Compound  Space group  Theory  Bulk modulus [GPa]
tetragonal ordered Mn3Ge0.5Si0.5  #123  r2SCAN  139